Simulation summary

In4GeS3 [I4/mmm] by BEEF-vdW (remark: doubtful: it includes the strain energy of another functional's geometry) -> E_form -0.3 eV per atom
TiTlCs2Cl6 [R-3] by DFT-LDA -> maximum spin magnetic moment on a single atom 0.754 Bohr magnetons